gas-phase reaction HfCpCl3 + Si(NH2)4 → Hf(NH2)Cl3 + Si(NH2)3(cyclo[CHCHCHCHCH]), second reactant: a molecular model of an amino group; surface modeled: silicon nitride by r2SCAN-D4//ωB97X-D3(BJ) (remark: not checked against measurements) → reaction enthalpy at 298 K 134.0 kJ/mol
adsorbate-free Ir (111) facet, surface Ir atom (bonded to 9 Ir, and to Hf of the adsorbate; level with the adsorbate-free surface's top heavy atom; one of 3 alike) beside reacted HfI4 (split into HfI3 (on Ir) and I (on Ir)), coverage 0.98 per nm² by r2SCAN+rVV10 (remark: other products may be lower) → shortest bond length Ir-Ir 2.65 Å, longest bond length Ir-Ir 2.79 Å, bond length Ir-Hf (to the adsorbate) 2.62 Å
fluorinated rutile SnO2 (110) facet (initially 4.7 bridging and 4.7 terminal F/nm²) at a surface uptake of 0.8 HF/nm², reaction HF(g) → HF(surface, split or whole), 1.29 nm² cell by r2SCAN+rVV10 (remark: not checked against measurements; sensitive to the slab's thickness) → mean reaction energy (from zero up to this coverage) -0.48 eV
third transition state in the aqueous cleavage of the Mo-O bond of MoO2(OH)-OMoO2OH (a cluster model of MoO3) by acetic acid, 3 further explicit waters, etchant at 1 mol/L, a path on which the metal first binds the new group; at this point: H transfer by ωB97M-V/SMD//B3LYP-D4 → Mo-O Wiberg bond order (bond to the leaving group) 0.23, intrinsic atomic orbital charge on the central Mo 1.87 e, intrinsic atomic orbital charge on the leaving O -0.83 e